DFT results

r2SCAN+DMFT at 600 K with a fixed double counting gives Co12Mn5Y2 (No. 166) a daylight transmittance of a 10 nm film of the metal from dynamical mean-field theory of 20 %, an Eg from paramagnetic DMFT optics of 0.0 eV, a DMFT optical spectral weight below 0.5 eV relative to band theory of 85 %, an optical absorption coefficient α at λ = 5000 nm (DMFT) of 32.4 per μm, a reflectivity at 5000 nm (DMFT) of 86 % and a DMFT solar absorptance of a flat surface of 32.4 %.
r2SCAN+DMFT at 600 K with a fixed double counting predicts that Co3Sn2Ti2 (No. 160) has a daylight transmittance of a 10 nm film of the metal from dynamical mean-field theory of 18 %, an Eg from paramagnetic DMFT optics of 0.0 eV, a DMFT optical spectral weight below 0.5 eV relative to band theory of 85 %, an optical absorption coefficient α at λ = 5000 nm (DMFT) of 8.6 per μm, a reflectivity at 5000 nm (DMFT) of 59 % and a DMFT solar absorptance of a flat surface of 45.7 %.